Computed values

two-atom system of uncharged Ca and Co in free space, lowest electronic state found, spin-unrestricted by scalar-relativistic r²SCAN -> ⟨S²⟩ value at R = 1.1 Å 0.75, ⟨S²⟩ value at R = 1.2 Å 0.75, ⟨S²⟩ value at R = 1.3 Å 0.75, ⟨S²⟩ value at R = 1.4 Å 0.75, ⟨S²⟩ value at R = 1.5 Å 0.76, ⟨S²⟩ value at R = 1.6 Å 0.76
two-atom system of uncharged Li and Cl in free space, lowest electronic state found, spin-unrestricted by scalar-relativistic r²SCAN -> ⟨S²⟩ value at R = 0.05 Å 0.36, ⟨S²⟩ value at R = 0.07 Å 0.59, ⟨S²⟩ value at R = 0.1 Å 2.00, ⟨S²⟩ value at R = 0.125 Å 2.00, ⟨S²⟩ value at R = 0.15 Å 2.00, ⟨S²⟩ value at R = 0.2 Å 0.00
an isolated pair of neutral W and Os atoms, lowest electronic state found, spin-unrestricted by scalar-relativistic r²SCAN -> ⟨S²⟩ value at R = 1 Å 2.31, ⟨S²⟩ value at R = 1.1 Å 2.21, ⟨S²⟩ value at R = 1.2 Å 2.01, ⟨S²⟩ value at R = 1.3 Å 2.01, ⟨S²⟩ value at R = 1.4 Å 2.01, ⟨S²⟩ value at R = 1.5 Å 2.01
two-atom system of uncharged Sc and Cu in free space, lowest electronic state found, spin-unrestricted by scalar-relativistic r²SCAN -> ⟨S²⟩ value at R = 0.2 Å 6.01, ⟨S²⟩ value at R = 0.25 Å 2.01, ⟨S²⟩ value at R = 0.3 Å 2.01, ⟨S²⟩ value at R = 0.35 Å 0.49, ⟨S²⟩ value at R = 0.4 Å 0.00, ⟨S²⟩ value at R = 0.45 Å 0.00
two-atom system of uncharged Na and S in free space, lowest electronic state found, spin-unrestricted by scalar-relativistic r²SCAN -> ⟨S²⟩ value at R = 0.9 Å 0.76, ⟨S²⟩ value at R = 1 Å 0.76, ⟨S²⟩ value at R = 1.1 Å 0.76, ⟨S²⟩ value at R = 1.2 Å 0.76, ⟨S²⟩ value at R = 1.3 Å 0.76, ⟨S²⟩ value at R = 1.4 Å 0.75
two-atom system of uncharged Y and W in free space, lowest electronic state found, spin-unrestricted by scalar-relativistic r²SCAN -> ⟨S²⟩ value at R = 0.35 Å 3.78, ⟨S²⟩ value at R = 0.4 Å 0.76, ⟨S²⟩ value at R = 0.45 Å 0.75, ⟨S²⟩ value at R = 0.5 Å 0.76, ⟨S²⟩ value at R = 0.6 Å 0.76, ⟨S²⟩ value at R = 0.7 Å 0.75
two-atom system of uncharged B and Zn in free space, lowest electronic state found, spin-unrestricted by scalar-relativistic r²SCAN -> ⟨S²⟩ value at R = 0.8 Å 3.75, ⟨S²⟩ value at R = 0.9 Å 3.75, ⟨S²⟩ value at R = 1 Å 3.76, ⟨S²⟩ value at R = 1.1 Å 3.76, ⟨S²⟩ value at R = 1.2 Å 3.76, ⟨S²⟩ value at R = 1.3 Å 3.77
two-atom system of uncharged Al and La in free space, lowest electronic state found, spin-unrestricted by scalar-relativistic r²SCAN -> ⟨S²⟩ value at R = 1.2 Å 6.07, ⟨S²⟩ value at R = 1.3 Å 0.00, ⟨S²⟩ value at R = 1.4 Å 0.00, ⟨S²⟩ value at R = 1.5 Å 0.00, ⟨S²⟩ value at R = 1.6 Å 0.00, ⟨S²⟩ value at R = 1.8 Å 0.00